DFT results

According to r2SCAN+rVV10, WSe2 in P63/mmc (2H polytype, in tension along [10-10], other stresses relaxed) has a distance between the W-Se neighbours that the load stretches most (at 27.5% tensile strain) of 2.899 Å, a distance between the W-Se neighbours that the load stretches most (at 30% tensile strain) of 2.961 Å and a distance between the W-Se neighbours that the load stretches most (at 32.5% tensile strain) of 3.036 Å.